Simulation summary

| formula | symmetry | system | method | result |
|---|---|---|---|---|
| Sr4Th8Sn3Bi4Sb5 | P3m1 | - | r2SCAN+rVV10 | volume per atom 34.6 Å³/atom |
| Cs₇BaSiAs₇S₁₆ | P1, No. 1 | - | r2SCAN+rVV10 | magnetization M 0.00 μ_B/atom |
| Sb3AtI9Br5Cl18 | P1 | - | rev-vdW-DF2 | volume per atom 33.7 Å³/atom |
| La2Ce2TiN5 | Immm | - | DFT-PBEsol | magnetization M 0.00 μ_B/atom |
| In34GaBi33O | P1 | - | DFT (r2SCAN) | volume per atom 31.3 Å³/atom |
| KCa₂Au₄ | I4/mmm, No. 139 | (001) facet | DFT-PBEsol | surface energy σ 0.35 J m-2 |
| TaAsO₅ | C2, No. 5 | neutral vacant oxygen site (Va_{O}), O-rich | DFT (r2SCAN) | formation energy 2.11 eV |
| YbPtZnGa | Pnma, No. 62 | - | DFT (r2SCAN) | volume per atom 18.3 Å³/atom |
| Cs2K2Ge4Ta2O15 | C2 | - | DFT (r2SCAN) | ΔEf -2.27 eV atom⁻¹ |
| NaInP2S6 | R3 | - | r2SCAN+rVV10 | shear modulus μ 16 GPa; E 40 GPa |
| Rb₄MgMoN₄ | I222, No. 23 | - | DFT (r2SCAN) | calculated band gap 2.29 eV |
| Ba₃Ag₂O₅ | Cmcm, No. 63 | - | DFT (r2SCAN) | magnetization M 0.00 μ_B/atom |
| Ho₂Pt | I4/mcm, No. 140 | - | DFT (r2SCAN) | shear modulus μ 18 GPa; E 50 GPa |
| Zn₄Re₂Te₃O₂₀ | P-3, No. 147 | - | r2SCAN+rVV10 | bulk elastic modulus 71 GPa |
| Mg₃W₄Se₄S₄Cl₆ | P1, No. 1 | - | r2SCAN+rVV10 | ΔEf -1.37 eV atom⁻¹ |
| Ta₂W₉As | P4/nmm, No. 129 | - | PBEsol, for its lowest face | E_surf 0.52 J m-2; Φ 4.42 eV |
| Na₃Sr₂Ca₂In₃O₁₀ | C2/m, No. 12 | - | DFT (r2SCAN) | volume per atom 13.5 Å³/atom |
| Li₄NiSn₄O₁₂ | P2₁, No. 4 | - | DFT (r2SCAN) | calculated band gap 1.23 eV |
| Cu₂ThTi₂O₇ | C2/m, No. 12 | - | hybrid DFT (HSE06) | ΔEf -2.69 eV atom⁻¹ |
| CaLa₄Al₂N₅ | I4/mmm, No. 139 | - | a learned potential, on a structure that the potential relaxed and DFT didn't | volume after relaxation with a machine-learning interatomic potential instead of DFT 17.84 Å³/atom; MLIP formation energy (MLIP-relaxed structure, no DFT relaxation) -1.201 eV atom⁻¹; ML-potential decomposition energy (negative if stable, structure relaxed by the potential and not by DFT) 94 meV per atom |
| LiGaAlSbO₆ | Pna2₁, No. 33 | (010) facet | DFT (r2SCAN) | ionization potential (semilocal DFT) 7.99 eV; semilocal electron affinity χ = E_vac − EC 4.68 eV |
| Mg₁₁Zn₄CrS₁₆ | I4/mmm, No. 139 | (103) facet | DFT (r2SCAN) | surface energy σ 0.58 J m-2 |
| ZnNiMnO₄ | P4₁22, No. 91 | (110) facet, slab: large | the study of adsorption in HSE06+D4 (starting from r2SCAN's structures) | HSE06-D4 adsorption energy of OH 0.94 eV |
| V₃Co₄Be₇Si | Fm-3m, No. 225 | - | DFT (r2SCAN) | ΔEf -0.29 eV atom⁻¹ |